Simulation summary

Compound & Space group & System & Theory & Remark & Result \\
\hline
cleavage of cyclo[CH(SiCl2)CHCHCHCH]* to cyclo[CH(SiCl)CHCHCHCH]* + Cl* on HfSi(210), Si termination, with axis lengths b < c < a & - & - & RPBE//rev-vdW-DF2 & - & reaction barrier measured from the adsorbed reactant 0.04 eV \\
the reaction Mo((CH3)3CN)2(N(CH3)2)2* → Mo((CH3)3CN)2(N(CH3)2)* + N(CH3)2* on Mo(321) precovered with 9.0 NH per nm² & - & 1.67 nm² cell & optB88-vdW//rev-vdW-DF2 & the same calculation in rev-vdW-DF2 missed its lab check on clean surfaces' barriers; the layer rearranges into a higher form than its reference, and a lower one may exist; the search may have missed a lower arrangement of the layer; any barrier to entering the layer is left out & apparent activation barrier, referenced to the gas-phase reactant -2.04 eV \\
NF3 adsorbed on bare β-Si3N4(0001) & - & coverage 0.67 per nm², intact & r2SCAN+rVV10 & not checked against measurements; the surface is metastable, as it has a lower form; at best metastable, as a reacted form is lower in r2SCAN+rVV10 & adsorbate binding energy Eb (more negative = stronger binding) -0.66 eV \\
Ti2AlC & P63/mmc & F trapped at a vacancy of Ti & PBEsol on rescaled r2SCAN geometries & not checked against measurements; the lone vacancy reconstructs, with one Al atom moved from its own site to a site of Ti & log₁₀ cv for 50% F trapping at 100 °C (cv in vacancies per host atom) -24.1; log₁₀ cv for 50% F trapping at 400 °C (cv in vacancies per host atom) -13.4; log₁₀ cv for 50% F trapping at 800 °C (cv in vacancies per host atom) -8.4 \\
reaction Co(acac)2* → Co(CH3C(O)CHC(CH2)O)(acac)* + H* on Si-terminated CoSi2(111) precovered with 4.7 I per nm² & - & 1.49 nm² cell, acac: acetylacetonate & harmonic transition-state theory on rev-vdW-DF2 & this method missed its lab check on clean surfaces' barriers; the layer rearranges into a higher form than its reference, and a lower one may exist; may be too fast, as any rise to the separated fragments isn't counted & log10 of the forward rate constant in s⁻¹ at 200 °C 6.3; log10 of the forward rate constant in s⁻¹ at 300 °C 7.1; log10 of the forward rate constant in s⁻¹ at 400 °C 7.7; base-10 logarithm of the reaction probability per incident gas molecule at 300 °C, if not blocked by the layer -3.9 \\
β-gallia & - & Li–Li defect pair (Li_Ga–Li_i), charge 0, spin 1/2, on the Ga site with 4 O at a mean 1.84 Å, about C1 symmetry, nucleus: Ga with 4 O at 1.82 to 1.87 Å, 3.26 Å from the atom with the most spin & DD-PBE0 on HSE06 geometries & a lower, rearranged state exists & Voronoi spin population of the atom -0.002 electrons \\
amorphous phase of In-Ga-Zn-O with 5:1:6 cation stoichiometry & - & O atom (neighbours Ga at 1.86 Å (which has 4 O), Zn at 2.03 Å (3 O), In at 2.15 Å (6 O), Zn at 2.45 Å (5 O); 3.5 Å from the defect) at an O vacancy with one H 3.7 Å away (charge -1; as H on metal; the missing O was bonded to 2 In and 2 Zn; the metals nearest to the vacant site are Zn at 1.8 Å, In at 2.0 Å, Zn at 2.3 Å, In at 2.7 Å and In at 3.4 Å) & HSE06 on r2SCAN geometries & such values missed their lab check; a learned potential made the glass; it may ionize in a larger cell; metals trap two of the electrons, and in HSE06 such forms are almost never as stable as charge +1 & C_Q(¹⁷O) 4.34 MHz; EFG tensor asymmetry 0.74 \\
MnCl2 (bulk) & R-3m & etch reaction MnCl2(s) + HNMe2(g) → MnCl(NMe2)(g) + HCl(g) & HSE06-D3(BJ)//r2SCAN+rVV10 & only r2SCAN+rVV10 has a lab check's verdict & total reaction energy per atom removed 3.78 eV \\
anatase TiO2 & I41/amd & Co on Ti's site, charge 0, spin 1/2, about C2v symmetry, nucleus: O with 1 Co at 1.92 Å and 2 Ti at 1.92 Å, 1.92 Å from the atom with the most spin & HSE06 hybrid DFT & a lower, rearranged state exists & ¹⁷O isotropic hyperfine coupling constant 0.78 MHz; anisotropic ¹⁷O hyperfine coupling constant b (A∥ = a + 2b) 3.12 MHz; Voronoi spin population of the atom -0.022 electrons; net p-electron spin within the atom's projector augmented-wave sphere -0.019 electrons \\
a shorted capacitor of tetragonal (P4mm) PbTiO3 (001) between Cu(001) electrodes & - & 17 cation planes thick, ending in TiO2, fcc Cu strained to fit the film, abrupt single-domain model & LDA on r2SCAN+rVV10 geometries & the same calculation in HSE06 missed its lab check; the electrode is strained by up to 8.7%; carriers spilled into the film in r2SCAN+rVV10, so barriers and fields reflect a pinned band edge, not the interface & electron SBH at the interface on the tail side of the polarization vector 0.41 eV; n-type SBH (polarization into the interface) -0.46 eV; hole Schottky barrier height with polarization pointing away from the interface 1.15 eV; hole barrier height for polarization directed toward the interface 2.02 eV \\
initially bare GaAs(110), after adsorbing 3.0 Cl per nm² & - & removal of one surface atom as GaCl(g), 1.35 nm² cell & HSE06//r2SCAN+rVV10 & not checked against measurements; a rebuilt layer, which a real surface needn't reach; an upper bound & E_rem, lowest value among the sites found, any ligands sourced from the surface 2.22 eV \\
amorphous phase of In-Ga-Zn-O with 2:1:2 cation stoichiometry & - & In atom (neighbours O at 2.06, 2.13, 2.16, 2.17 and 2.25 Å; nearest metal Zn at 3.05 Å; 5.23 Å from the defect) at an O vacancy holding one H (charge 0; as H on metal; the missing O was bonded to 2 Ga and 1 Zn; nearest metals Ga at 1.7 Å, Zn at 1.9 Å, Ga at 2.3 Å, Zn at 3.0 Å and In at 3.4 Å) & HSE06 on r2SCAN geometries & not checked against measurements; a learned potential made the glass; it may ionize in a larger cell; this method's Ga and In couplings were 30 to 70% too small in two measured radicals; the isotropic part lacks core polarization; this form is never the stable one in HSE06 & isotropic hyperfine interaction with the indium-115 nucleus 171 MHz; smallest-magnitude principal value of the ¹¹⁵In hyperfine tensor 170 MHz; intermediate-magnitude principal value of the ¹¹⁵In hyperfine tensor 170 MHz; strongest principal hyperfine coupling to the indium-115 nucleus 172 MHz \\